Crystal, Space group, Functional, Result, expt.
Ca3SiN3, R-3, G0W0 from r2SCAN, calculated direct QP gap (G₀W₀+SOC) 1.55 eV; lowest direct bandgap relative to the fundamental bandgap (one-shot GW with spin-orbit interaction) 0.15 eV, -
UCo2Ge2(102), I4/mmm, r2SCAN, specific surface energy 1.61 J m⁻², -
In2S3 (indium sulphide), R-3m, HSE06+D3, calculated band-gap energy 1.34 eV, "In2S3 (β, I41/amd): band gap = 2.0 eV (direct)"
Ti3N, R-3c, r2SCAN, volume per atom 13.8 A^3/atom, -